Calculated properties

Li2Te, (111) film, about 11 Å thick, with Cu for the outermost Li
functional: HSE03
ionization energy: 5.50 eV

CdHgZn3S5 (R3m)
functional: PBEsol
elastic constant C13: 48.10 GPa
elastic constant C33: 130.6 GPa
elastic constant C44: 21.16 GPa

HfZrSe₂Te₂ (P3̄m1, trigonal), neutral Zr_Hf, 24-atom supercell, referenced to the pure elements
functional: r²SCAN+D3(BJ)
formation energy: -0.20 eV

TiNbGeSi3 (C2), (100) surface, 4.2 Å film
functional: PBEsol
work function: 4.47 eV